Computed values

* amorphous InGaZnO4 with a low mass density of 5.53 g cm⁻³, Zn atom (bonded to 4 O; 2.81 Å from the defect) at interstitial H (charge +1; as a hydroxyl; nearest metals Zn at 2.3 Å, Ga at 2.5 Å, In at 2.6 Å, Zn at 2.8 Å and In at 2.9 Å): HSE06 on r²SCAN geometries (remark: such values missed their lab check; a learned potential made the glass) C_Q(⁶⁷Zn) -12.0 MHz